DFT results

ScPt₂Si (space group Cmcm, no. 63) was studied in r2SCAN, where its unit-cell edge length a equals 3.702 angstrom, its cell parameter along the b axis equals 9.859 angstrom, its lattice parameter c equals 6.977 angstrom, its ρ_calc equals 12.08 g cm⁻³, its avg. NN distance r_NN equals 2.520 angstrom and its shortest interatomic distance equals 2.435 angstrom.